First-principles data

compound & symmetry & case & functional & remark & result \\
\hline
quartz (SiO2) & P3_221, trigonal & Au interstitial defect (Au_i), net spin moment: 1 μB for charge 0, 0 μB for charge -1, metastable defect configuration for charge 0 & HSE06 & one charge is never the lowest (negative U); from an extrapolated curve; such barriers missed their lab check, and real ones can be far lower & Eb,p (classical, CC diagram, q = -1 before capture) 1.77 eV \\
wurtzite GaN & P6_3mc, hexagonal & W interstitial defect (W_i), net spin moment: 2 μB for charge +2, 1 μB for charge +1, metastable defect configuration for charge +1 & HSE06 & such barriers missed their lab check, and real ones can be far lower & classical thermal barrier for electron capture from the 1D configuration-coordinate model, starting charge state +2 0.01 eV; activation barrier for capture of an electron at charge +2, Marcus model 0.01 eV; Marcus hole-capture barrier, q = +1 2.30 eV \\
β-Si3N4 & P6_3/m, hexagonal & substitutional Pt on the Si site (PtSi), total magnetization (μB): 0 for q = -2, 1 for q = -3 & HSE06 & the spin is unsure; such barriers missed their lab check, and real ones can be far lower & classical thermal barrier for electron capture from the 1D configuration-coordinate model, starting charge state -2 0.57 eV; activation barrier for capture of an electron at charge -2, Marcus model 0.19 eV; Marcus hole-capture barrier, q = -3 1.36 eV \\
monoclinic HfO2 & - & substitutional Ir on the Hf site (IrHf), total magnetization (μB): 0 for q = +1, 1 for q = 0 & HSE06 & the spin is unsure; a lower electronic state was found; the host also self-traps holes; such barriers missed their lab check, and real ones can be far lower & Eb,p (classical, CC diagram, q = 0 before capture) 0.04 eV; Marcus hole-capture barrier, q = 0 0.01 eV \\
diamond cubic Si & Fd-3m, cubic & W interstitial defect (W_i), total magnetization (μB): 1 for q = +1, 0 for q = 0 & r2SCAN & the carrier changes its orbital on the way; from an extrapolated curve; such barriers missed their lab check, and real ones can be far lower & Eb,p (classical, CC diagram, q = 0 before capture) 0.01 eV \\
InGaZnO4 & P2/m & interstitial Ga, with its cations ordered, net spin 1 μB at charge +2 and 0 μB at charge +1, in a metastable form at charge +2 & r2SCAN & one charge is never the lowest (negative U); the same atoms are lower as another defect; from an extrapolated curve; such barriers missed their lab check, and real ones can be far lower & classical thermal barrier for electron capture from the 1D configuration-coordinate model, starting charge state +2 0.05 eV; activation barrier for capture of an electron at charge +2, Marcus model 0.06 eV; Marcus hole-capture barrier, q = +1 0.38 eV \\
4H-SiC & - & Ti interstitial defect (Ti_i), total magnetization (μB): 0 for q = +4, 1 for q = +3 & HSE06 & an unsure charge correction; such barriers missed their lab check, and real ones can be far lower & Eb,p (classical, CC diagram, q = +3 before capture) 0.04 eV; Marcus hole-capture barrier, q = +3 0.04 eV \\
beta-Ga2O3 & C2/m, monoclinic & substitutional Hg on the Ga site (HgGa), Ga site type: 6 × O at mean 2.00 Å, spin polarization 2 μB at q = +1 and 1 μB at q = 0 & DD-r2SCAN & the host also self-traps holes; such barriers missed their lab check, and real ones can be far lower & Eb,p (classical, CC diagram, q = 0 before capture) 0.26 eV; Marcus hole-capture barrier, q = 0 0.20 eV \\